[r²SCAN] VAu intermetallic (No. 129): lattice parameter a = 3.170 Å, length of lattice vector c = 6.126 Å